Simulation summary

Calculations on interstitial H at the Σ9 (221)[1-10] symmetric tilt grain boundary in diamond-cubic Si (charge -1, one solute atom per 1.33 nm²) with DD-PBE0 (remark: not checked against measurements; no finite-size charge correction; its zero is rough, as the thin grains aren't like the bulk) yield a segregation energy from an interstitial site in bulk Si (negative if bound) (most stable site) of -0.19 eV.